First-principles data

Q: What does PET-MAD-S 1.6 (machine-learned potential) give for a Hg substitutional on Zn in ZnCa2SrO4 in Cmcm, No. 63 (1/4 substitution)?
A: The substitution energy is 3.40 eV.

Task: estimate the DFT-r2SCAN result for a Na substitutional on Ba (site 2 of 2) in nine-layer rhombohedral RuBaO3 (1/6 substitution).
Answer: substitution energy 3.73 eV

Task: estimate the DFT-PBEsol result for an Au substitutional on Mg in wurtzite-derived MgGeN2 (1/8 substitution).
Answer: substitution energy 5.23 eV

Task: estimate the PET-OMat-S (machine-learned potential) result for an In substitutional on Nb in NbRbCs2OF5 in I4mm, No. 107 (1/4 substitution).
Answer: substitution energy 1.67 eV

Task: estimate the MS-PBEl result for a Ta substitutional on Nb in NbTi2B4 in Immm, No. 71 (1/5 substitution) (remark: doubtful: it includes the strain energy of another functional's geometry).
Answer: substitution energy 0.09 eV

Q: What does DFT-HSE06 give for Sc substituting for Ba in Ba2LaNbO6 in C2/m (1 in 6)?
A: The substitution energy is 1.33 eV.

Q: What does WC give for a Tl substitutional on Si in cubic BaSi2 (1/32 substitution) (remark: doubtful: it includes the strain energy of another functional's geometry)?
A: The substitution energy is 0.75 eV.

Task: estimate the GAM result for an Al substitutional on Ga (13-fold site) in Ga4Pd2PtBa in R-3m, No. 166 (1/16 substitution) (remark: doubtful: it includes the strain energy of another functional's geometry).
Answer: substitution energy 0.08 eV

Q: What does DFT-PBEsol give for a Ba substitutional on Sr (site 1 of 2) in CrSr2N3 in P-1, No. 2 (1/12 substitution)?
A: The substitution energy is 0.38 eV.

Q: What does DFT-PBEsol give for an As substitutional on Ir in IrNb3 in Pm-3n, No. 223 (1/8 substitution)?
A: The substitution energy is 0.27 eV.

Task: estimate the DFT (LDA) result for Ga substituting for Sn in PbSnS2 in R-3m (1 in 8) (remark: doubtful: it includes the strain energy of another functional's geometry).
Answer: substitution energy 0.37 eV

Q: What does BEEF-vdW give for a Ta substitutional on vanadium in α-TeVO4 in P21/c, No. 14 (1/8 substitution) (remark: doubtful: it includes the strain energy of another functional's geometry)?
A: The substitution energy is -1.27 eV.

Task: estimate the r2SCAN+SOC result for a Zn substitutional on In (next to 3 In and 6 La) in In4Co2La3 in P3, No. 143 (1/12 substitution).
Answer: substitution energy 0.29 eV

Task: estimate the PET-OMat-S (machine-learned potential) result for an Ag substitutional on Zn in Sn2ZnBa in C2/c, No. 15 (1/8 substitution).
Answer: substitution energy -0.13 eV

Q: What does SevenNet-l3i5 (machine-learned potential) give for a P substitutional on N (next to 2 Ga and 2 In) in AlGa2In3N6 in P2, No. 3 (1/12 substitution)?
A: The substitution energy is 1.41 eV.

Q: What does BEEF-vdW give for a Ge substitutional on Ru in Ru2B3 in P63/mmc, No. 194 (1/16 substitution) (remark: doubtful: it includes the strain energy of another functional's geometry)?
A: The substitution energy is 4.88 eV.

Task: estimate the DFT-HSE06 result for Sb substituting for Te in stannite Cu2ZnSiTe4 in I-42m (1 in 16) (remark: doubtful: it includes the strain energy of another functional's geometry).
Answer: substitution energy 1.22 eV

Task: estimate the DFT-PBEsol result for Al substituting for Ge in Cr3Ge in Pm-3n (1 in 8).
Answer: substitution energy 0.29 eV

Task: estimate the PET-OMat-S (machine-learned potential) result for a Co substitutional on Ir (next to 6 Gd and 3 In) in InIrGd in P31m, No. 157 (1/9 substitution).
Answer: substitution energy 1.40 eV

Task: estimate the DFT-r2SCAN result for Mn substituting for Co in Fe2CoGe in F-43m (1 in 8).
Answer: substitution energy 0.18 eV

Q: What does DFT-PBEsol give for Rh substituting for Pt in PtN2 in Pa-3 (1 in 16) (remark: doubtful)?
A: The substitution energy is -0.02 eV.

Q: What does PET-MAD-S 1.6 (machine-learned potential) give for I substituting for Te (site 4 of 7) in Cd2Hg4ZnTe7 in Cm (1 in 21)?
A: The substitution energy is -0.01 eV.

Q: What does DFT-r2SCAN give for a Ba substitutional on Sr (12-fold site) in Pt4Sr3Ge2 in C2/m, No. 12 (1/9 substitution)?
A: The substitution energy is 0.10 eV.

Task: estimate the DFT-r2SCAN result for a Pb substitutional on In in In2S2Se in C2/c, No. 15 (1/12 substitution).
Answer: substitution energy 1.37 eV